Compound & Symmetry & System & Method & Remark & Result \\
\hline
rhombohedral ordered Cd$_{0.2}$Zn$_{0.8}$Se & R3m & -1.5% equibiaxial strain in (0001) & WC & - & harmonic average of the effective mass of holes over crystal directions 0.320 mₑ \\
A-type yttrium oxide & P$\bar{3}$m1 & +0.5% equibiaxial strain in (0001) & PBE & - & harmonic average of the effective mass of holes over crystal directions 0.920 mₑ; energy relative to the unstrained structure 0.589 meV atom⁻¹; mean in-plane stress (negative in compression) 1.365 GPa \\
GaAlO3 & Cm & +2% biaxial strain in the (100) plane & BLYP+D3(BJ) & - & harmonic average of the effective mass of holes over crystal directions 3.687 mₑ \\
LiGaO2 & P41212 & on the lattice of LiAlO2 & optB88-vdW & - & harmonic average of the effective mass of holes over crystal directions 1.585 mₑ \\
orthorhombic zirconium silicate & Cmmm & at 6 GPa & PBE & - & harmonic average of the effective mass of holes over crystal directions 1.714 mₑ \\
ordered Sn$_{0.5}$Ge$_{0.5}$Se & - & atomically thin sheet & rev-vdW-DF2 & - & harmonic average of the effective mass of holes over crystal directions 0.291 mₑ \\
LaSb3O8 & Cm & on the lattice of LaBi3O8 & TPSS & - & harmonic average of the effective mass of holes over crystal directions 1.390 mₑ \\
monoclinic ordered Si$_{0.25}$Ge$_{0.75}$O$_{2}$ & C2 & under uniaxial strain of -1% in the [010] direction & GLLB-SC & - & harmonic average of the effective mass of holes over crystal directions 3.567 mₑ \\
orthorhombic Pb$_{2}$ZrSnO$_{6}$ & Amm2 & - & PBE & - & harmonic average of the effective mass of holes over crystal directions 0.613 mₑ \\
monoclinic molybdenum sulfide selenide & C2/m & +2% equibiaxial strain in (100) & LDA & - & harmonic average of the effective mass of holes over crystal directions 0.762 mₑ; energy relative to the unstrained structure 11.70 meV atom⁻¹; mean in-plane stress (negative in compression) 4.955 GPa \\
monoclinic ordered Ga$_{0.25}$Al$_{0.75}$N & Pm & +1.2% shear, axes [100] and [010] & r2SCAN & - & harmonic average of the effective mass of holes over crystal directions 0.914 mₑ; energy relative to the unstrained structure 0.557 meV atom⁻¹; shear stress τ 1.369 GPa \\
trigonal ordered ZnS$_{0.5}$Se$_{0.5}$ & P3m1 & - & PBEsol & - & harmonic average of the effective mass of holes over crystal directions 0.354 mₑ \\
monoclinic Ge$_{3}$Sn$_{2}$SiN$_{8}$ & Pm & - & PBEsol+D3(BJ) & doubtful & harmonic average of the effective mass of holes over crystal directions 4.342 mₑ \\
orthorhombic BaSrZr$_{2}$O$_{6}$ & Pmm2 & - & PBEsol & doubtful & harmonic average of the effective mass of holes over crystal directions 1.388 mₑ \\
monoclinic ordered MoS$_{1.5}$Se$_{0.5}$ & P2$_{1}$/m & under uniaxial strain of +1.5% in the [010] direction & PBE+D3(BJ) & - & harmonic average of the effective mass of holes over crystal directions 0.763 mₑ; energy relative to the unstrained structure 2.312 meV atom⁻¹; σ$_{uniaxial}$ (tensile > 0) 2.882 GPa \\
Hf3TiO8 & I-42m & - & r2SCAN+SOC & - & harmonic average of the effective mass of holes over crystal directions 1.676 mₑ \\